DFT results

* a free-standing (-101) film of 8 cation layers cut from monoclinic (P21/c) ZrO2, with 3 × (O replaced by NH) on each face per 35 Å² cell: r²SCAN+rVV10 (remark: not checked against measurements; sensitive to the arrangement of H; the k-mesh can miss a band edge) ionisation energy (mean of both faces) 4.83 eV, electron affinity (mean of both faces) 1.16 eV, calculated band gap (counting any surface states) 3.68 eV
* unsupported (001) nanosheet comprising 6 cationic layers of t-HfO₂ (P42/nmc), top and bottom surfaces each with 1 NH₃ added per 25 Å², Miller indices of the 3.6 × 3.6 × 5.2 Å cell: one-shot HSE06 on r²SCAN+rVV10 orbitals and geometries (remark: not checked against measurements; the film left that phase as it relaxed, and what it became depends on the search; sensitive to the arrangement of H; the k-mesh can miss a band edge) ionisation energy (mean of both faces) 6.66 eV, electron affinity (mean of both faces) 1.31 eV, calculated band gap (counting any surface states) 5.35 eV
* unsupported 6-cation-layer Hf₀.₅Zr₀.₅O₂ (100) slab cleaved from the monoclinic P21/c phase, interleaved Hf and Zr planes, each face modified by 2 replacement(s) of one O with 2 F per 27 Å² cell: r²SCAN+rVV10 (remark: the same calculation in HSE06 missed its lab check; the k-mesh can miss a band edge) ionisation energy (from the bulk band edge, mean of both faces) 7.64 eV